At the r2SCAN+rVV10 level, orthorhombic BaPdF4 (Cmc21) shows a density of 5.55 g/cm³, an energy above competing phases of 6 meV/atom and a cohesive energy of 4.53 eV/atom. Experiment gives BaPdF4 (KBrF4 type, I4/mcm) a density of 5.17 g/cm³ (pycnometry). According to r2SCAN+U, rhombohedral Cr4B6O15 (R3) has a density of 3.23 g/cm³ and an energy above competing phases of 42 meV/atom. At the r²SCAN level, tetragonal PtGaAl (P4/nmm) shows a density of 9.36 g/cm³, an energy above competing phases of 1 meV/atom, a cohesive energy of 4.85 eV/atom and a states at Fermi level of 0.36 per eV per atom. According to PBE, tetragonal Ta2ReRuSb2 (I-42d) has a density of 12.21 g/cm³, an energy above competing phases of 236 meV/atom, a cohesive energy of 6.12 eV/atom and a states at Fermi level of 0.66 per eV per atom. According to r²SCAN, 2H-NaTaS2 has a density of 6.30 g/cm³, an energy above competing phases of -44 meV/atom and a cohesive energy of 5.11 eV/atom. At the r2SCAN+rVV10 level, hexagonal NaAuTe (P63/mmc) (no spin) shows a density of 7.47 g/cm³, a cohesive energy of 3.05 eV/atom and a states at Fermi level of 0.03 per eV per atom. At the r2SCAN+U+rVV10 level, Os2WMo2Cl15 (R32) shows a density of 4.45 g/cm³ and an energy above competing phases of 55 meV/atom. According to r²SCAN, Li7Cd4In2P7 (Cm) has a density of 4.00 g/cm³ and a cohesive energy of 2.74 eV/atom. At the r²SCAN level, orthorhombic HgTe (Pnma) shows a density of 7.74 g/cm³, an energy above competing phases of 82 meV/atom and a cohesive energy of 1.48 eV/atom. Experiment gives HgTe (F-43m) a cohesive energy of 1.65 eV per atom. Experiment gives HgTe (zincblende, F-43m) a density of 8.07 g/cm³. According to r²SCAN, orthorhombic NaZnGa (Imma) has a density of 4.67 g/cm³, a cohesive energy of 1.89 eV/atom and a states at Fermi level of 0.30 per eV per atom. At the r²SCAN level, cubic MnSc2Se4 (Fd-3m) shows a density of 4.45 g/cm³, an energy above competing phases of -4 meV/atom and a cohesive energy of 4.74 eV/atom. At the r²SCAN level, Th3P4-type La3Se4 shows a density of 6.45 g/cm³, an energy above competing phases of 18 meV/atom, a cohesive energy of 5.43 eV/atom and a states at Fermi level of 0.97 per eV per atom. According to r²SCAN, hexagonal NaSe (P-62m) has a density of 3.27 g/cm³, an energy above competing phases of 17 meV/atom and a cohesive energy of 2.78 eV/atom. Measurements on NaSe (Li2O2 type, P63/mmc) find a density of 3.35 g/cm³. According to PBE, Mn2Br3Cl (P-3m1) has a density of 4.10 g/cm³, an energy above competing phases of 43 meV/atom and a cohesive energy of 3.06 eV/atom. At the r²SCAN level, monoclinic Ca2CdWO6 (P21/c) shows a density of 6.21 g/cm³, an energy above competing phases of 9 meV/atom and a cohesive energy of 5.66 eV/atom. At the r2SCAN+U level, triclinic Hg2FeWO6 (P-1) shows a density of 7.31 g/cm³ and an energy above competing phases of 64 meV/atom. At the r²SCAN level, rhombohedral Li4NCl (R-3m) shows a density of 1.71 g/cm³, an energy above competing phases of -7 meV/atom and a cohesive energy of 3.07 eV/atom. According to r2SCAN+rVV10, monoclinic Ca2SbTeI5 (C2/m) has a density of 4.54 g/cm³, an energy above competing phases of 8 meV/atom and a cohesive energy of 3.20 eV/atom. According to r²SCAN, cubic NaScS2 (Fd-3m) has a density of 2.76 g/cm³, an energy above competing phases of 14 meV/atom and a cohesive energy of 4.76 eV/atom. According to r2SCAN+rVV10, orthorhombic Ba2SnTe3 (Imm2) has a density of 5.31 g/cm³, an energy above competing phases of 53 meV/atom and a cohesive energy of 4.02 eV/atom. According to r2SCAN+rVV10, rhombohedral Sr2BN2I (R-3m) has a density of 4.10 g/cm³, an energy above competing phases of -11 meV/atom and a cohesive energy of 5.05 eV/atom. In experiments on Sr2BN2I (monoclinic), the density is 3.936 g/cm³ (calculated from X-ray cell). According to r²SCAN, monoclinic TcSb2O5 (C2/m) has a density of 5.40 g/cm³, an energy above competing phases of 114 meV/atom and a cohesive energy of 4.58 eV/atom. At the r²SCAN level, tetragonal EuPtGe3 (I4mm) shows a density of 9.33 g/cm³, an energy above competing phases of -13 meV/atom, a cohesive energy of 4.59 eV/atom and a states at Fermi level of 0.39 per eV per atom. At the r2SCAN+rVV10 level, orthorhombic Mg2CdAsAt3 (Pmm2) shows a density of 5.49 g/cm³. According to PBE, tetragonal Li2CaGeO4 (I-42m) has a density of 3.50 g/cm³, an energy above competing phases of -3 meV/atom and a cohesive energy of 4.92 eV/atom. At the r2SCAN+rVV10 level, trigonal Cr2CF2 (P-3m1) shows a density of 4.85 g/cm³ and a cohesive energy of 5.03 eV/atom. At the r²SCAN level, ThRe2C3 (Cmmm) shows a density of 12.50 g/cm³, an energy above competing phases of 457 meV/atom, a cohesive energy of 7.11 eV/atom and a states at Fermi level of 0.41 per eV per atom. At the r2SCAN+rVV10 level, CaRuSi (P4/nmm) shows a density of 4.74 g/cm³, an energy above competing phases of -60 meV/atom, a cohesive energy of 5.28 eV/atom and a states at Fermi level of 0.34 per eV per atom. At the r²SCAN level, hexagonal Sc2Tc3Si (P63/mmc) shows a density of 6.98 g/cm³, an energy above competing phases of 24 meV/atom, a cohesive energy of 5.77 eV/atom and a states at Fermi level of 0.60 per eV per atom. At the r2SCAN+rVV10 level, tetragonal SrCrCl4 (I4/mcm) shows a density of 3.08 g/cm³, an energy above competing phases of 25 meV/atom and a cohesive energy of 3.99 eV/atom. According to r²SCAN, orthorhombic BaCuNpS3 (Cmcm) has a density of 6.11 g/cm³ and a cohesive energy of 5.05 eV/atom. At the r2SCAN+rVV10 level, CoNbTe2 (P21/c) shows a density of 7.42 g/cm³, an energy above competing phases of 76 meV/atom, a cohesive energy of 4.57 eV/atom and a states at Fermi level of 0.47 per eV per atom.